DFT results

Crystal & Symmetry & Case & Functional & Result \\
\hline
MoOF$_2$ & No. 5 & - & r²SCAN+U & volume 16.2 Å³/atom \\
(NH$_4$)$_2$Rb$_3$Al$_4$TaF$_{22}$ & No. 1 & - & derived from DFT (r²SCAN) & band gap of the r2SCAN run from which G0W0 starts 4.84 eV \\
Nd₃Tb₃CrBiTe & P6̄, #174 & - & r2SCAN meta-GGA & formation energy -0.65 eV/atom \\
CuGa$_3$O$_6$ & No. 12 & - & r2SCAN meta-GGA & volume 10.5 Å³/atom \\
NbCo$_2$As$_3$ & No. 31 & - & r²SCAN+rVV10 & formation energy -0.41 eV/atom \\
NaAgSiF$_6$ & No. 150 & - & r2SCAN meta-GGA & density 3.72 g/cm³; energy above competing phases 5 meV/atom; cohesive energy 4.44 eV/atom \\
K$_8$Os$_3$Nb$_5$O$_{24}$ & No. 139 & - & r2SCAN meta-GGA & formation energy -2.29 eV/atom \\
Mn$_5$PdPt$_4$ & No. 12 & (310) slab & r2SCAN meta-GGA & work function 4.51 eV \\
BaSnRuO5 & Pmma & - & r2SCAN meta-GGA & density 6.97 g/cm³; energy above competing phases 130 meV/atom; cohesive energy 5.08 eV/atom \\
HfTa$_2$Co$_9$ & No. 164 & - & r2SCAN meta-GGA & magnetic moment 0.54 μB/atom \\
In3O4 & Cc & no spin & r2SCAN meta-GGA & volume 13.8 Å³/atom \\
NaPb$_3$PmO$_5$ & No. 2 & - & r2SCAN meta-GGA & volume 21.9 Å³/atom \\
VMo$_2$N$_3$ & No. 31 & - & r2SCAN meta-GGA & shear modulus 249.7 GPa; Young's modulus 606 GPa \\
FePdSnGeS$_4$ & No. 7 & - & r²SCAN+rVV10 & formation energy -0.46 eV/atom \\
Ta$_4$MnFe & No. 123 & - & r2SCAN meta-GGA & volume 15.6 Å³/atom \\
SrLaFe$_2$HO$_5$ & No. 123 & - & r²SCAN+U & magnetic moment 0.00 μB/atom \\
Mn$_2$NbSi & No. 225 & (100) slab & r²SCAN+rVV10 & surface energy 2.05 J/m2 \\
AgCu$_2$PO$_4$ & No. 63 & - & r²SCAN+rVV10 & magnetic moment 0.00 μB/atom \\
Rh$_2$Te$_6$O$_{15}$ & No. 148 & - & HSE06+D3 & theoretical least direct gap 2.03 eV; density 6.48 g/cm³; energy above competing phases 87 meV/atom \\
Lu3Sc5Ni8 & Pm-3m & (321) surface, no spin & r2SCAN meta-GGA & surface energy 1.52 J/m2 \\
alpha-Ti$_3$SiC$_2$ & - & - & r2SCAN meta-GGA & magnetic moment 0.00 μB/atom \\
MnIr4Ge & P-3m1 & - & r2SCAN meta-GGA & magnetic moment 0.00 μB/atom \\
Fe4Be3Si & I4/mcm & double counting: fixed, bands: pbesol, kelvin: 600 & PBEsol+DMFT at 600 K with a fixed double counting, paramagnetic & paramagnet's gap by DMFT 0.0 eV; mass enhancement by DMFT 2.12; electronic heat capacity coefficient γ by DMFT, per formula unit 71.4 mJ/(mol K²); paramagnet's largest lasting local moment along one axis by DMFT 0.81 μB; largest instantaneous local moment along one axis by DMFT 1.81 μB \\
FeScTaO$_5$ & No. 36 & - & r²SCAN+U & density 5.84 g/cm³; energy above competing phases 29 meV/atom \\